Simulation summary

Formula & Space group & Functional & Magnetic moment [μB per atom] \\
\hline
La$_2$PdIrO$_6$ & P2$_1$/c, monoclinic & r²SCAN & 0.00 \\